Simulation summary

Formula & System & Theory & Remark & Result \\
\hline
interstitial hydrogen in amorphous gallium zinc oxide (Ga:Zn = 5:1) & independent structural model 6 with 174 atoms & HSE06 (relaxed in HSE06) + transition-state theory with r2SCAN prefactors & a learned potential made the glass; the activation energy is too high, to judge by measurements & log10 of the defect's diffusivity in cm²/s (at 100 °C, Fermi level at the conduction band minimum, with trapping at charge -1) -24.3; log10 of the defect's diffusivity in cm²/s (at 200 °C, Fermi level at the conduction band minimum, with trapping at charge -1) -19.4; log10 of the defect's diffusivity in cm²/s (at 300 °C, Fermi level at the conduction band minimum, with trapping at charge -1) -16.1 \\
a-In-Ga-Zn-O (In:Ga:Zn = 1:2:1) containing an H_i defect & independent structural model 1 with 171 atoms & r2SCAN + transition-state theory & a learned potential made the glass; the activation energy is too high, to judge by measurements & log10 of the defect's diffusivity in cm²/s (charge +1, at 100 °C) -18.5; log10 of the defect's diffusivity in cm²/s (charge +1, at 200 °C) -14.8 \\
interstitial H in amorphous In-Ga-Zn oxide (In:Ga:Zn = 1:1:2) & 162-atom sample no. 6 & DD-PBE0 + transition-state theory with r2SCAN prefactors & a learned potential made the glass; the activation energy is too high, to judge by measurements & log10 of the defect's diffusivity in cm²/s (charge +1, at 100 °C) -16.9; log10 of the defect's diffusivity in cm²/s (charge +1, at 200 °C) -13.7; log10 of the defect's diffusivity in cm²/s (charge +1, at 300 °C) -11.6; log10 of the defect's diffusivity in cm²/s (charge +1, at 400 °C) -10.1 \\
a-In-Ga-Zn-O (In:Ga:Zn = 2:2:1) containing an H_i defect & independent structural model 7 with 168 atoms & r2SCAN + transition-state theory & a learned potential made the glass; the activation energy is too high, to judge by measurements & log10 of the defect's diffusivity in cm²/s (charge +1, at 100 °C) -15.5; log10 of the defect's diffusivity in cm²/s (charge +1, at 200 °C) -12.6; log10 of the defect's diffusivity in cm²/s (charge +1, at 300 °C) -10.7; log10 of the defect's diffusivity in cm²/s (charge +1, at 400 °C) -9.3 \\